Calculations on La2Au4GaSi3 in #115 with HISS yield an average DOS within approximately ±0.4 eV of the Fermi level of 0.290 states/eV per atom.

With mBEEF, we obtain for YScAsSe in #160 an average DOS within approximately ±0.4 eV of the Fermi level of 0.457 states/eV per atom.

With PBEsol, we obtain for a Mn-on-Hf substitution in rock-salt HfN (dopant: Mn, 12.5%) (remark: doubtful) an average DOS within approximately ±0.4 eV of the Fermi level of 0.288 states/eV per atom, a total magnetic moment per cell of 3.657 μ_B and a maximum local spin moment of 3.704 μ_B.

Calculations on an O-on-N substitution in GaAlNP in #115 (1 out of 8) with HSE06 yield an average DOS within approximately ±0.4 eV of the Fermi level of 0.052 states/eV per atom.

With rev-vdW-DF2, we obtain for a neutral Bi vacancy (site 1 of 3) in Ba2YAg3Bi4 in P-4m2 (30-atom cell) an average DOS within approximately ±0.4 eV of the Fermi level of 0.446 states/eV per atom.

Calculations on Cr substituting for Fe in Cu3FeSe4 in P-43m (1 in 4) with PBEsol yield an average DOS within approximately ±0.4 eV of the Fermi level of 0.406 states/eV per atom, a spin polarisation near the Fermi level of 66.70 %, a total magnetic moment per cell of 10 μ_B and a maximum local spin moment of 2.695 μ_B.

Calculations on TaPt4Zn3 in P4/mmm with HSE06 yield an average DOS within approximately ±0.4 eV of the Fermi level of 0.257 states/eV per atom.

Calculations on Sn substituting for In (site 1 of 3) in AuInBi in P3m1 (1 in 12) with optB88-vdW yield an average DOS within approximately ±0.4 eV of the Fermi level of 0.406 states/eV per atom.

With BEEF-vdW, we obtain for Si substituting for O (6-fold site) in SrRuO3 in I4/mcm (1 in 24) an average DOS within approximately ±0.4 eV of the Fermi level of 0.412 states/eV per atom, a spin polarisation near the Fermi level of -37.39 %, a total magnetic moment per cell of 14 μ_B and a maximum local spin moment of 1.455 μ_B.

With PBEsol+U+SOC, we obtain for SmAu2Si2 in I4/mmm an average DOS within approximately ±0.4 eV of the Fermi level of 0.514 states/eV per atom, a maximum local spin moment of 5.431 μ_B and a max. abs. orbital moment on a single atom of 1.957 μ_B.

Calculations on a neutral Zn-on-Ti antisite (site 2 of 4) in Ti9ZnIn2 in P4/mmm (24-atom cell) with HSE12s yield an average DOS within approximately ±0.4 eV of the Fermi level of 0.878 states/eV per atom.

With r2SCAN, we obtain for the neutral La vacancy (7-fold site) in La3Pt3Ge in #2 (cell size N_atoms = 28) an average DOS within approximately ±0.4 eV of the Fermi level of 0.650 states/eV per atom.